{"formula": "CuSi", "sg": "Immm, no. 71", "case": "10 GPa", "xc": "r²SCAN", "electronic DOS in a window of about ±0.2 eV centered on the Fermi energy [states/eV per atom]": 0.228}
{"formula": "Mo2RhS2Se4", "sg": "P3m1, no. 156", "xc": "r2SCAN+rVV10", "electronic DOS in a window of about ±0.2 eV centered on the Fermi energy [states/eV per atom]": 0.261}